Computed values

crystal  system  theory  shortest bond from adsorbate I to surface Ir [Å]  C-H bond length within the adsorbate [Å]  C-C bond length within the adsorbate [Å]  C-I bond length within the adsorbate [Å]
CH3CH2I adsorbed on Ir(111) precovered with 1.9 hfac per nm²  1.61 nm² cell, hfac: hexafluoroacetylacetonate  rev-vdW-DF2  2.66  1.10  1.50  2.22